First-principles data

fergusonite LuNbO₄ (space group C2/c) by HSE06 → cell volume per atom 11.9 A^3/atom
CoIn₆Bi₂ (space group P6̄2m), (101̄0) face, 6.9 Å thick by LDA (remark: doubtful: it includes the strain energy of another functional's geometry) → γ_surf 0.48 J/m²
Hf₂Ni₉Sn (space group P4/mmm) by r²SCAN+rVV10 (remark: doubtful) → D(E) averaged from about 0.4 eV below to about 0.4 eV above EF 0.360 states/eV per atom
UAuSn (space group P63/mmc), (11-20) surface, 7.5 Å film by r2SCAN → γ_surf 0.89 J/m²